Simulation summary

formula & space group & system & theory & remark & result \\
\hline
Ga2AlAs2P & F222 & - & DFT-PBEsol & - & average volume per atom 17.5 Å³ per atom \\
CaNi4Si6 & I-42m & (001) surface, 4.2 Å film & DFT-r2SCAN & - & ⟨dNN⟩ 2.357 Å; extent of the slab's atomic coordinates along the surface normal 3.461 Å; shortest interatomic distance d_min 2.306 Å \\
LiBr & F-43m & S-for-Br substitution (SBr), 1 in 27 & r²SCAN+rVV10 & - & net μ_spin per cell 1 μB; highest spin magnetic moment among all atomic sites 0.604 μB \\
(11-20)-oriented Zr2Mo2C3 surface & R3m & 7.9 Å film & DFT-HSE06 & - & D(E) averaged from about 0.2 eV below to about 0.2 eV above EF 0.434 states/eV per atom \\
ordered In0.125Ga0.875Se0.5S0.5 & Pm & - & PBEsol0 & - & computed largest gap near EF 2.594 eV; computed energy gap between occupied and unoccupied states 2.594 eV \\
(110)-oriented Pd4AuSn surface & C2/m & 14.2 Å film & DFT-HSE06 & doubtful: it includes the strain energy of another functional's geometry & specific surface energy 1.40 J/m² \\
(10-11)-oriented YNi6Ge6 surface & P6/mmm & 3.8 Å film & r²SCAN+rVV10 & - & D(E) averaged from about 0.2 eV below to about 0.2 eV above EF 0.565 states/eV per atom \\
TaMo & C2/m & (010) surface, 4.5 Å film & HISS+SOC & - & work function 4.65 eV \\
NiTiO3 & R3c & As substituting for O, 1 in 24 & BEEF-vdW & not the ground state & net μ_spin per cell 14.99 μB; highest spin magnetic moment among all atomic sites 1.535 μB \\
Cs2MnSnTe4 & P-1 & Cu substituting for Mn, 1 in 4 & DFT-r2SCAN & - & a-axis lattice constant 6.871 Å; lattice parameter b 8.296 Å; lattice parameter c 13.69 Å; avg. dopant–NN distance (4 neighbors) 2.638 Å; per-atom volume change ΔV/V0 -0.988 % \\
V4AgTe8 & F-43m & - & DFT-r2SCAN & - & a-axis lattice constant 11.15 Å; theoretical density 6.392 g/cm3; ⟨dNN⟩ 2.686 Å; shortest interatomic distance d_min 2.677 Å \\
Zr6CoGa2 & P-62m & Ta substituting for Zr (14-fold site), 8.33% Ta & DFT-PBEsol & - & D(E) averaged from about 0.4 eV below to about 0.4 eV above EF 1.023 states/eV per atom \\
ordered Hg0.5Zn0.5S0.5Te0.5 & P-4m2 & - & DFT-PBEsol & - & computed energy gap between occupied and unoccupied states 0.000 eV; computed largest gap near EF 0.273 eV \\
(001)-oriented RuNiGeSi surface & P2_1 & 4.6 Å film & DFT-PBEsol & - & D(E) averaged from about 0.2 eV below to about 0.2 eV above EF 0.419 states/eV per atom \\
Pb2HgS2I2 & C2/m & - & DFT-HSE06 & - & shortest interatomic distance d_min 2.341 Å \\
Hf3Si2 & P4/mbm & Lu substituting for Hf (4-fold site), 1 in 24 & DFT-r2SCAN & - & energy of substitution 0.64 eV \\
Hf2VSi2Ge & Cmmm & - & DFT-r2SCAN & - & D(E) averaged from about 0.4 eV below to about 0.4 eV above EF 0.649 states/eV per atom \\
(110)-oriented Zr4NiZn3 surface & P4/mmm & 9.2 Å film & HISS & - & computed energy gap 0.00 eV \\
In2TiZnN & P4/mmm & - & DFT-PBEsol & - & D(E) averaged from about 0.4 eV below to about 0.4 eV above EF 0.711 states/eV per atom \\
ordered SrHf0.5Zr0.5Sb2 & P2/m & - & DFT-PBEsol & - & average volume per atom 29.0 Å³ per atom \\
ordered Cs1.5K0.5AgSb & Pm & Hg-for-Ag substitution (HgAg), 1 in 8 & SOGGA & doubtful & net μ_spin per cell 0.241 μB; highest spin magnetic moment among all atomic sites 0.023 μB \\
YB6 & Pm-3m & Ta-for-Y substitution (TaY), 1 in 4 & DFT-PBEsol & - & D(E) averaged from about 0.4 eV below to about 0.4 eV above EF 0.176 states/eV per atom \\
Li2AlPt3Pd6 & C2/m & - & HISS & - & average volume per atom 14.4 Å³ per atom \\
YAuBi2 & P4/mmm & Sn substituting for Bi, 1 in 16 & optB88-vdW & doubtful: it includes the strain energy of another functional's geometry & energy of substitution -0.09 eV \\